Fe2CoPd (P4/mmm), -1.2% uniaxial strain along [001] | SevenNet-l3i5 (machine-learned potential) (remark: doubtful: it relaxed to a cell whose proportions differ from the given one's by over 8%) | volume per atom 13 A^3/atom
B2 TiRu (Pm-3m), +3% uniaxial strain along [001] | LDA (remark: doubtful) | total energy per atom referenced to zero strain 13.29 meV per atom
MgSnO2 (Pmn21), on the lattice of MgZnO2 | HSE06 | computed E_gap 1.4 eV
wurtzite cadmium selenide, (11-20) in-plane biaxial strain of +0.8% | PBE+D3(BJ) | frequency of the lowest Γ-point optical mode (negative values denote imaginary frequencies) 27.69 cm-1
Sr2TiTaSe6 (P4/mmm) | SevenNet-l3i5 (machine-learned potential) (remark: without LO-TO splitting) | top zone-centre optical mode 245 cm-1
ordered AlP0.5As0.5 (P3m1), (0001) in-plane biaxial strain of +3.6% | LDA | computed lowest direct bandgap 1.109 eV
ordered HgS0.75Se0.25 (C2/m) | r2SCAN | N(E) within ~0.2 eV of EF 0.395 states/eV per atom
ordered Cd1.5Mg0.5SnO3 (P4mm), external pressure of 3 GPa | LDA | N(E) within ~0.4 eV of EF 0.072 states/eV per atom
Be4ReGa (F-43m), +3% uniaxial strain along [111] | PBEsol | volume per atom 10 A^3/atom
Ga2S2Se (P-3m1), external pressure of 2 GPa | PBE+D3(BJ) | computed E_gap 0.0 eV
Ti2Y2O3S3 (P-4m2), external pressure of 2.5 GPa | PBEsol | ΔV/V0 -2.427 %
CdHgTe2 (P-4m2) | PBEsol (remark: without LO-TO splitting) | top zone-centre optical mode 147 cm-1
WSeO6 (P6/mmm) | LDA | lattice constant a 7.163 Å | c-axis lattice parameter 7.331 Å | D_calc 5.487 g/cm³ | avg. NN distance rNN 1.838 Å
Mo3ReS8 (molybdenum rhenium sulfide) (Pm) | PBE+D3(BJ) | shortest bond length from Mo to its first coordination sphere 2.397 Å | longest Mo–X distance (X = first-shell neighbor) 2.441 Å
CaAgCoAs2 (calcium silver cobalt arsenide) (I-4m2) | PBE | formation energy from the elements -0.3 eV per atom
Cd2MnS3 (cadmium manganese sulfide) (Imm2) | PBEsol | largest atomic spin magnetic moment 4.110 μB